Simulation summary

an O vacancy in a stack of monoclinic HfO2(010) between W(110) electrodes with 5.6 more O per nm² (1.9 Å from the electrode's outer plane at interface 2, at a site bonded to 2 Hf + 1 W, 9.4×10¹³ per cm²) was studied in r²SCAN (remark: one site in one model; not checked against measurements), where its formation energy at the electrode's Fermi level (against O2 molecules) equals 4.68 eV, its scavenging energy to move this site's O into the electrode (negative if favourable) (between the electrode's inner atoms) equals 4.85 eV and its energy to move this site's O to the nearer interface (negative if favourable) equals 0.81 eV.
Within r²SCAN, N on O's site in a stack of amorphous Al2O3 between TiN(001) electrodes (2.1 Å from the electrode's outer plane at interface 1, at a site bonded to 3 Al + 1 Ti, 8.6×10¹³ per cm²) (remark: one site in one model; includes a wider rearrangement of the stack; not checked against measurements) is found to have a formation energy at the electrode's Fermi level (against N2 molecules and O2 molecules) of 2.81 eV.
Within HSE06, O_i in a TiN(001)/a-HfO₂/TiN(001) stack with 5.2 extra O atoms/nm² (1.5 Å from the outermost electrode layer at interface 1, areal density 8.6×10¹³ cm⁻²) (remark: one site in one model; includes another atom's leaving its site; includes a wider rearrangement of the stack; not checked against measurements) is found to have a formation energy at the electrode's Fermi level (against O2 molecules) of -1.55 eV.
vacant O site in a stack of non-crystalline SiO₂ between TiN(001) contacts with 1.7×10¹⁴ more O atoms per cm² (2-fold Si-coordinated site in a-SiO₂, 10.1 Å from the electrode's outermost plane at interface 1, 8.6×10¹³ cm⁻²) was studied in LAK (remark: one site in one model; not checked against measurements), where its formation energy at the electrode's Fermi level (against O2 molecules) equals 6.05 eV, its scavenging energy to move this site's O into the electrode (negative if favourable) (on an inner site of the electrode's N, which is pushed towards the interface or into it) equals 3.86 eV, its scavenging energy to move this site's O into the electrode (negative if favourable) (in a vacancy of N that the electrode already has) equals 1.53 eV and its energy to move this site's O to the nearer interface (negative if favourable) equals 2.06 eV.
F on O's site in a stack of amorphous HfO₂ between Pt(111) electrodes (site coordinated to 2 Hf and 1 Pt, 2.7 Å from the electrode's surface plane at interface 1, 9.9×10¹³ cm⁻²) was studied in LAK (remark: one site in one model; run without spin; not checked against measurements), where its formation energy at the electrode's Fermi level (against F2 molecules and O2 molecules) equals -1.10 eV.
interstitial H in a stack of monoclinic HfO2(010) between Mo(110) electrodes with 5.6 more O per nm² (1.6 Å from the electrode's outer plane at interface 1, 9.4×10¹³ per cm²) was studied in PBEsol (remark: one site in one model; not checked against measurements), where its formation energy at the electrode's Fermi level (against H2 molecules) equals -0.71 eV.
interstitial B in a stack of amorphous SiO₂ between Ru(0001) electrodes with 1.1 more O per nm² (1.4 Å from the outermost electrode layer at interface 1, areal density 10.5×10¹³ cm⁻²) was studied in PBEsol (remark: one site in one model; not checked against measurements), where its formation energy at the electrode's Fermi level (against α-rhombohedral B) equals -1.33 eV.
W on Hf's site in a stack of orthorhombic Hf0.5Zr0.5O2 between W(001) electrodes (interface 1, 1.7 Å from the electrode's outermost plane, site with 6 O neighbours, 7.5×10¹³ per cm²) was studied in r²SCAN (remark: one site in one model; the defect moves or rebonds away from this site; includes another atom's leaving its site; not checked against measurements), where its formation energy at the electrode's Fermi level (against bcc W and hcp Hf) equals 2.61 eV.
Within r²SCAN, an O vacancy in a TiN(111)/orthorhombic Hf₀.₅Zr₀.₅O₂/TiN(111) stack with 5.6 extra O atoms per nm² (site bound to 2 Hf and 1 Zr in the o-Hf₀.₅Zr₀.₅O₂ layer, 3.9 Å away from the electrode's terminating plane at interface 1, defect density 6.3 × 10¹³ cm⁻²) (remark: one site in one model; not checked against measurements) is found to have a formation energy at the electrode's Fermi level (against O2 molecules) of 6.04 eV, a scavenging energy to move this site's O into the electrode (negative if favourable) (between the electrode's inner atoms) of 7.17 eV, a scavenging energy to move this site's O into the electrode (negative if favourable) (in a vacancy of N that the electrode already has) of 1.11 eV and an energy to move this site's O to the nearer interface (negative if favourable) of 1.42 eV.
interstitial F in a stack of amorphous HfO2 and amorphous SiO2 between TiN(001) electrodes with 1.7 more O per nm² (1.8 Å from the electrode's outer plane at interface 1 (with the amorphous HfO2), 8.6×10¹³ per cm²) was studied in HSE06 (remark: one site in one model; includes a wider rearrangement of the stack; not checked against measurements), where its formation energy at the electrode's Fermi level (against F2 molecules) equals -3.24 eV.
an extra H atom at an interstitial site in a stack of amorphous HfO₂ between TaN(001) electrodes (2.1 Å from the outermost electrode layer at interface 1, areal density 8.0×10¹³ cm⁻²) was studied in PBEsol (remark: one site in one model; not checked against measurements), where its formation energy at the electrode's Fermi level (against H2 molecules) equals -0.41 eV.
interstitial O in a stack of amorphous SiO₂ between Mo(110) electrodes with 1.8 more O per nm² (distance 7.3 Å to the electrode's outermost atomic plane, interface 1, in the a-SiO₂ layer, 8.9×10¹³ cm⁻²) was studied in LAK (remark: one site in one model; includes another atom's leaving its site; only metastable here; includes a wider rearrangement of the stack; a lone defect's would differ; only one void was searched; not checked against measurements), where its formation energy at the electrode's Fermi level (against O2 molecules) equals -0.09 eV.
substitutional F at the O site in an amorphous ZrO₂ stack between TiN(001) electrodes (site coordinated to 1 Ti and 3 Zr, 2.0 Å from the electrode's surface plane at interface 1, 8.6×10¹³ cm⁻²) was studied in HSE06 (remark: one site in one model; includes another atom's leaving its site; includes a wider rearrangement of the stack; far spins add noise; not checked against measurements), where its formation energy at the electrode's Fermi level (against F2 molecules and O2 molecules) equals -0.67 eV.
Ta_Hf in the TaC(001)/m-HfO₂(001)/TaC(001) stack (3.3 Å from the electrode's outer plane at interface 1, in the monoclinic HfO2, at a site bonded to 1 C + 5 O, 7.5×10¹³ per cm²) was studied in LAK (remark: one site in one model; the defect moves or rebonds away from this site; includes another atom's leaving its site; includes a wider rearrangement of the stack; not checked against measurements), where its formation energy at the electrode's Fermi level (against bcc Ta and hcp Hf) equals 0.96 eV.
interstitial O in a stack of amorphous Al2O3 between W(110) electrodes (1.5 Å from the electrode's outer plane at interface 2, 8.8×10¹³ per cm²) was studied in HSE06 (remark: one site in one model; not checked against measurements), where its formation energy at the electrode's Fermi level (against O2 molecules) equals -4.08 eV.
C on O's site in a stack of amorphous Al₂O₃ between Ru(0001) electrodes (site coordinated to 2 Al and 1 Ru, 1.3 Å from the electrode's surface plane at interface 1, 10.5×10¹³ cm⁻²) was studied in PBEsol (remark: one site in one model; the defect moves or rebonds away from this site; not checked against measurements), where its formation energy at the electrode's Fermi level (against graphite and O2 molecules) equals 3.51 eV.
Within PBEsol, La on Ta's site in a stack of amorphous Al2O3 between TaN(001) electrodes with 4.8 more O per nm² (0.8 Å from the electrode's outer plane at interface 1, at a site bonded to 5 N + 1 O, 8.0×10¹³ per cm²) (remark: one site in one model; includes a wider rearrangement of the stack; not checked against measurements) is found to have a formation energy at the electrode's Fermi level (against double hcp La and bcc Ta) of -1.32 eV.
Within LAK, substitutional O at the C site in an amorphous HfO₂ stack between Ti₃AlC(001) electrodes (2.0 Å deep in the electrode from interface 1, site with 6 Ti nearest neighbours, areal density 7.2×10¹³ cm⁻²) (remark: one site in one model; not checked against measurements) is found to have a formation energy at the electrode's Fermi level (against O2 molecules and graphite) of -3.31 eV.
C on O's site in a stack of amorphous Al₂O₃ between Mo(110) electrodes (outermost electrode layer at interface 1, site coordinated by 1 Al + 3 Mo, 8.9×10¹³ cm⁻²) was studied in HSE06 (remark: one site in one model; the defect moves or rebonds away from this site; not checked against measurements), where its formation energy at the electrode's Fermi level (against graphite and O2 molecules) equals 4.43 eV.
O_i in a TiN(001)/a-Ta₂O₅/TiN(001) stack with 5.2 extra O atoms/nm² (1.8 Å from the outermost electrode layer at interface 1, areal density 8.6×10¹³ cm⁻²) was studied in HSE06 (remark: one site in one model; includes a wider rearrangement of the stack; not checked against measurements), where its formation energy at the electrode's Fermi level (against O2 molecules) equals -1.08 eV.
interstitial O in a stack of amorphous SiO2 between W(110) electrodes with 1.8 more O per nm² (3.6 Å inside the electrode from interface 1, 8.8×10¹³ per cm²) was studied in PBEsol (remark: one site in one model; not checked against measurements), where its formation energy at the electrode's Fermi level (against O2 molecules) equals 0.21 eV.
Within HSE06, the N vacancy in TaN(001)/a-SiO₂/TaN(001) with Δn_O = +4.0 nm⁻² (outermost electrode layer at interface 1, site coordinated by 5 Ta, 8.0×10¹³ cm⁻²) (remark: one site in one model; not checked against measurements) is found to have a formation energy at the electrode's Fermi level (against N2 molecules) of 2.24 eV.